DFT results

crystal, method, remark, log10 of the forward rate constant in s⁻¹ at 200 °C, log10 of the forward rate constant in s⁻¹ at 300 °C, log10 of the forward rate constant in s⁻¹ at 400 °C, common logarithm of the reaction probability per molecule striking the surface from the gas at 300 °C
the reaction SiBr(CH3)3* → SiBr(CH3)2* + CH3* on Mo(110), harmonic transition-state theory on rev-vdW-DF2, "this method missed its lab check on barriers; the path may rise further; only an estimate, as no saddle converged; further bonds break past the saddle", 6.1, 7.4, 8.2, -1.8